Calculations on chalcopyrite CuGaS₂ (under uniaxial strain of -3% in the [110] direction, other dimensions fixed) with HISS+SOC yield a computed minimum direct energy gap of 3.008 eV, an E_strain of 7.947 meV per atom and a uniaxial stress σ (positive in tension) of -4.652 GPa. Experiment gives unstrained CuGaS2 (chalcopyrite, I-42d) a band gap of 2.4 eV (direct).

Calculations on orthorhombic AlB₂N₃ (#36) with r2SCAN meta-GGA yield a computed minimum direct energy gap of 5.232 eV.

Calculations on tetragonal Ca₄SrO₅ (#87) with DD-r²SCANH yield a computed minimum direct energy gap of 6.658 eV.

With HSE06 hybrid DFT, we obtain for Pb2Ti3O8 (C2/m) (+0.5% biaxial strain in the (010) plane) a computed minimum direct energy gap of 3.117 eV.

Calculations on MgCd2ZnTe4 (Amm2) with DFT-LDA yield a computed minimum direct energy gap of 0.963 eV.

Calculations on orthorhombic Ga₃Al₂P₃As₂ (#44) (constrained to the In₃Al₂P₃As₂ lattice) with r2SCAN meta-GGA yield a computed minimum direct energy gap of 1.074 eV.

With evGW0@r²SCAN, we obtain for orthorhombic YScIn₂N₄ (#25) (-3% uniaxial deformation along [001]) a computed minimum direct energy gap of 2.785 eV.

With DD-RSH-CAM, we obtain for Ca3PbS4 (P4/mmm) (at 6 GPa) a computed minimum direct energy gap of 1.562 eV.

Calculations on full-Heusler TaFe2Al (Fm-3m) with PBEsol+SOC (remark: doubtful: the gap is so narrow that the bands may be crossed or inverted) yield a computed minimum direct energy gap of 0.111 eV.

With optPBE-vdW, we obtain for rhombohedral MgLa₂SnO₆ (#148) (+1.6% uniaxial deformation along [0001]) a computed minimum direct energy gap of 4.064 eV.

Calculations on rhombohedral Na₃WO₃F₃ (#146) (+2.4% uniaxial deformation along [0001]) with r²SCAN+D3(BJ)-ATM yield a computed minimum direct energy gap of 5.250 eV.

Calculations on tetragonal SrHfPdAs₂ (#119) with HSE06 hybrid DFT yield a computed minimum direct energy gap of 0.541 eV.

With HSE06 hybrid DFT, we obtain for monoclinic K₂PbHfTe₄ (#10) (at a pressure of 2 GPa) a computed minimum direct energy gap of 0.873 eV.

With GW (G0W0@r²SCAN), we obtain for triclinic Y₂AlInBr₈ (#2) a computed minimum direct energy gap of 3.418 eV.

With WC, we obtain for tetragonal Li₄SrN₂ (#141) a computed minimum direct energy gap of 1.218 eV.

With HISS, we obtain for monoclinic PbZn₃S₂Se₂ (#6) a computed minimum direct energy gap of 3.023 eV and a hole effective mass (harmonic mean over directions) of 0.656 m_e.